Simulation summary

HSE06 predicts that AlGa4Rh (space group I4/mcm) has an elastic-constant Debye temperature T_D of 285.8 K. r2SCAN gives Bi3Cs3S3Se2Te (space group Cm) an elastic-constant Debye temperature T_D of 184.0 K. MACE-MPA-0 (machine-learned potential) predicts that Au2In4Mg3 (space group C2/m) (remark: doubtful: it relaxed to a cell whose proportions differ from the given one's by over 8%) has an elastic-constant Debye temperature T_D of 128.8 K. PET-MAD-S 1.6 (machine-learned potential) gives AgSbS2 (space group Pnma) an elastic-constant Debye temperature T_D of 167.8 K. PBEsol gives Al2MoO6 (space group P42/mnm) an elastic-constant Debye temperature T_D of 804.0 K. r2SCAN gives Mo4NbTa3 (space group Im-3m) (remark: doubtful) an elastic-constant Debye temperature T_D of 329.6 K. PBEsol gives Y3Zn (space group Cmmm) an elastic-constant Debye temperature T_D of 266.4 K. PBEsol predicts that AlFeMgO4 (space group Imma) (remark: not the ground state) has an elastic-constant Debye temperature T_D of 714.7 K. Experiment gives AlFeMgO4 (spinel, Fd-3m) a Debye temperature of 500 K. PBEsol gives Au2ScSrZn2 (space group C2/m) an elastic-constant Debye temperature T_D of 181.6 K. PBEsol gives MgAgCu2 (space group I4/mmm) an elastic-constant Debye temperature T_D of 322.6 K. PET-OMat-S (machine-learned potential) predicts that CdFeGe2O6 (space group C2/c) has an elastic-constant Debye temperature T_D of 380.8 K. PBEsol gives K4InBr5 (space group I4/m) an elastic-constant Debye temperature T_D of 157.9 K. PBEsol gives MoPt2Ag (space group P4/mmm) an elastic-constant Debye temperature T_D of 328.9 K. PBEsol gives GaHPRb (space group P3m1) an elastic-constant Debye temperature T_D of 313.8 K. PBEsol gives Sc2InGa2N5 (space group C2/m) an elastic-constant Debye temperature T_D of 647.7 K. PBEsol predicts that AlIn2Zr (space group I4/mmm) has an elastic-constant Debye temperature T_D of 365.5 K. HSE06 predicts that Fr3KBr2Cl2 (space group Cmmm) has an elastic-constant Debye temperature T_D of 108.7 K. PBEsol gives Cl3CsK2 (space group Immm) an elastic-constant Debye temperature T_D of 183.2 K. PBEsol predicts that MoNbW4 (space group Amm2) has an elastic-constant Debye temperature T_D of 384.2 K. PET-OMAD-S (machine-learned potential) predicts that Al3As5Ga2 (space group Cm) has an elastic-constant Debye temperature T_D of 339.0 K. MACE-MPA-0 (machine-learned potential) predicts that BaBiSb (space group C2/c) has an elastic-constant Debye temperature T_D of 80.53 K. PET-MAD-S 1.6 (machine-learned potential) predicts that N2PW3 (space group R32) has an elastic-constant Debye temperature T_D of 352.5 K. PBEsol predicts that Mg2CdZnO4 (space group I-42m) has an elastic-constant Debye temperature T_D of 392.0 K. SevenNet-0 (machine-learned potential) gives Ba2Mg5Ag5 (space group Pmmm) an elastic-constant Debye temperature T_D of 209.9 K.